Simulation summary

According to r2SCAN + SOC, conduction-band electrons in Sn2CuAs3 in Cc (remark: The undoped crystal's own electrons and holes change the coefficient by 10 μV/K or more up to 10¹⁹ per cm³ at 300 K, up to 10²⁰ at 600 K and up to 10²⁰ at 900 K, and the second set's often at heavier doping and lower temperature too. Those values hang on the overlap, and on giving electrons and holes the same relaxation time. r2SCAN can close a real gap) has a Seebeck coefficient at 300 K (doping 1e+18 per cm³) of -58 μV/K, a Seebeck coefficient at 300 K (doping 1e+19 per cm³) of -116 μV/K, a Seebeck coefficient at 300 K (doping 1e+20 per cm³) of -95 μV/K and a Seebeck coefficient at 300 K (doping 1e+21 per cm³) of -24 μV/K.
According to r²SCAN, MgCd2O3 in Cc has a highest phonon frequency of 586 cm-1, a highest longitudinal phonon frequency at gamma of 586 cm-1, a mean phonon frequency of 305 cm-1, a Debye temperature of the mean phonon frequency of 585 K, a widest phonon gap of 38 cm-1 and a zero point energy of 56.8 meV/atom.